DFT results

r2SCAN run on Ti3TaRu2 in P4/mmm, no. 123 finished: real dielectric function ε1(633 nm) = 11, imaginary part of the dielectric function at 633 nm = 34
r2SCAN run on La4NiIn in C2/c, no. 15 finished: real dielectric function ε1(633 nm) = -7.7, imaginary part of the dielectric function at 633 nm = 20
r2SCAN run on Ca2YAl9 in R-3m, no. 166 finished: real dielectric function ε1(633 nm) = -11, imaginary part of the dielectric function at 633 nm = 28
r2SCAN run on HfFe in Pm-3m, no. 221 finished: real dielectric function ε1(633 nm) = 7.3, imaginary part of the dielectric function at 633 nm = 21